## sodium potassium iodide NaK2I3 [C2/m, no. 12]
DFT-PBEsol results
total (electronic + ionic) dielectric constant: 6